Computed values

* (10$\bar{1}$1)-oriented Mg$_2$Sc$_2$Pt$_3$ surface [R$\bar{3}$m], 11.6 Å film: r2SCAN+SOC WF 2.94 eV
* (10$\bar{1}$1)-oriented Ag$_5$Al$_2$ surface [R$\bar{3}$m], 12.5 Å film: vdW-DF-C09 WF 4.27 eV
* Co$_4$AsSb$_3$ [Pmm2], neutral Co-on-Sb antisite (CoSb) (site 2 of 3), 32-atom cell, from the pure elements: r²SCAN (remark: doubtful: it includes the strain energy of another functional's geometry) energy of formation 1.73 eV
* CaMgCu2P2 [P-3m1], (11-20) surface, 3.9 Å film: HSE IP 4.26 eV
* B$_2$AsP [P$\bar{4}$m2], neutral As-on-B antisite (AsB), 32-atom cell, from the pure elements: LDA (remark: doubtful: it includes the strain energy of another functional's geometry) energy of formation 3.58 eV
* NbVMo$_2$B$_4$ [Amm2], Ga atom occupying a B lattice site (Ga$_{B}$) (site 1 of 3), 1 in 12: r2SCAN-L electronic DOS in a window of about ±0.4 eV centered on the Fermi energy 0.446 states/eV per atom
* (110)-oriented MgPtAs surface [F$\bar{4}$3m], 10.7 Å film: r²SCAN surface energy γ 0.91 J/m^2
* orthorhombic MgSiN2 [Pna21], Rh substituting for Mg, 1 in 8: r²SCAN cell spin magnetic moment 1 μB, maximum atom-resolved spin moment 0.616 μB
* (10$\bar{1}$0)-oriented Zr$_3$RhGa$_5$ surface [P$\bar{6}$2m], 5.7 Å film: r²SCAN average nearest-neighbor distance 2.610 angstrom, film thickness (nucleus to nucleus) 4.428 angstrom, shortest interatomic distance 2.572 angstrom
* Sr$_4$RuFeO$_8$ [Cmmm], neutral Sr self-interstitial (Sr$_{i}$), 28-atom cell, from the pure elements: r²SCAN energy of formation 1.09 eV
* Cd$_4$Hg$_3$S$_6$Se [R3m], neutral S vacancy (VS) (site 6 of 6), 42-atom cell: BLYP theoretical gap between the highest occupied and lowest unoccupied levels 0.000 eV
* SrCuMnTe$_3$ [P2$_1$/m]: r²SCAN length of lattice vector a 8.812 angstrom, b 4.195 angstrom, cell parameter along the c axis 9.400 angstrom, D$_{calc}$ 5.803 g/cm^3, average nearest-neighbor distance 2.810 angstrom, interaxial angle β in the conventional cell 104.1 degrees
* Ba$_3$SrSi$_6$ [Amm2]: r²SCAN D$_{calc}$ 4.137 g/cm^3, average nearest-neighbor distance 2.802 angstrom, length of lattice vector a 4.064 angstrom, b 5.078 angstrom, cell parameter along the c axis 25.99 angstrom, mean nearest-neighbour (NN) distance of strontium for a coordination number of 7 3.366 angstrom
* RuRhNiAl$_3$ [P4mm]: N12 bulk modulus K 203 GPa
* Ga$_6$Al$_2$As$_7$Sb [Pmm2], neutral Al vacancy (VAl), 32-atom cell, from the pure elements: LDA (remark: doubtful: it includes the strain energy of another functional's geometry) energy of formation 3.90 eV
* Ge4Si3C [Cm]: LDA electronic DOS in a window of about ±0.4 eV centered on the Fermi energy 0.083 states/eV per atom
* Ag$_5$Cu [Amm2], Li atom occupying a Cu lattice site (LiCu), 1 in 6: LDA (remark: doubtful: it includes the strain energy of another functional's geometry) ΔE$_{sub}$ -0.97 eV
* MgCdZn2Te4 [P3m1], (11-20) surface, 11.0 Å film: vdW-DF2 (remark: doubtful: it includes the strain energy of another functional's geometry) surface energy γ 0.24 J/m^2
* La3HfSb5 [P63/mcm], Ca substituting for La, 1 in 12: HSE (remark: doubtful: the average over energy may be far from the value at the Fermi level itself, and can even change the other way) electronic DOS in a window of about ±0.4 eV centered on the Fermi energy 0.274 states/eV per atom
* Fe6Ga2Al [C2/m], (100) surface, 7.9 Å film: r2SCAN+rVV10 (remark: doubtful: it includes the strain energy of another functional's geometry) surface energy γ 2.14 J/m^2
* VRu2Ga [Fm-3m], (110) surface, 8.4 Å film: GGA-PBEsol electronic DOS in a window of about ±0.2 eV centered on the Fermi energy 0.679 states/eV per atom
* TiIr2Co3Al2 [P-4m2]: PBEsol+DMFT max. long-lived d moment (PM state) 1.776 μB, highest instantaneous on-site magnetic moment of the d electrons 1.957 μB
* MgCd$_5$ZnTe$_7$ [R3m], Se atom occupying a Te lattice site (SeTe) (site 5 of 7), 1 in 21: LDA (remark: doubtful: it includes the strain energy of another functional's geometry) ΔE$_{sub}$ -0.43 eV
* Al$_2$SnWO$_8$ [Cm], Bi atom occupying a Sn lattice site (BiSn), 1 in 4: GGA-PBEsol theoretical widest gap in the density of states around E$_F$ 0.950 eV, theoretical gap between the highest occupied and lowest unoccupied levels 0.186 eV
* Zr3PtPd2Al3 [P-62m]: r2SCAN+SOC electronic DOS in a window of about ±0.2 eV centered on the Fermi energy 0.658 states/eV per atom
* Nb8Mo [I4/mmm], (100) surface, 9.8 Å film: r2SCAN+SOC electronic DOS in a window of about ±0.2 eV centered on the Fermi energy 1.076 states/eV per atom
* ZrW2MoS8 [Pmm2]: r2SCAN+D3(BJ) enthalpy of formation -1.08 eV per atom
* τ4-FeAl$_3$Si$_2$ [Pbcn], Zn atom occupying a Fe lattice site (ZnFe), 1 in 4: r2SCAN+rVV10 ΔE$_{sub}$ 2.90 eV
* ZnIn$_4$Ga$_5$ [P1], Tl atom occupying a Ga lattice site (TlGa) (site 2 of 5), 1 in 15: HSE electronic DOS in a window of about ±0.4 eV centered on the Fermi energy 0.351 states/eV per atom
* Zr$_4$InC$_2$S [P$\bar{6}$m2], neutral C vacancy (VC), 32-atom cell: r²SCAN electronic DOS in a window of about ±0.4 eV centered on the Fermi energy 0.360 states/eV per atom
* (100)-oriented ZrNb$_2$VN$_4$ surface [Imm2], 7.4 Å film: HSE electronic DOS in a window of about ±0.2 eV centered on the Fermi energy 0.329 states/eV per atom
* BaNCOI [Pnma], (001) surface, 17.7 Å film: HSE12s IP 6.42 eV